Calculated properties

Compound	Space group	Method	Result
ScRhAl	Imma	r2SCAN	interband ε2 (0.5 eV) 84; interband ε2 (0.75 eV) 37; interband ε2 (1 eV) 34; interband ε2 (1.25 eV) 24; interband ε2 (1.5 eV) 16; interband ε2 (2 eV) 16
BaPtZn₂	R3m	r2SCAN	interband ε2 (3 eV) 5.7; interband ε2 (5 eV) 3.8
Sr₅YIn₆	Immm	r2SCAN	interband ε2 (3 eV) 7.2; interband ε2 (5 eV) 4.7
HfNbMo₂	Fm3̄m	r2SCAN	interband ε2 (0.5 eV) 82; interband ε2 (0.75 eV) 36; interband ε2 (1 eV) 31; interband ε2 (1.25 eV) 26; interband ε2 (1.5 eV) 12; interband ε2 (2 eV) 14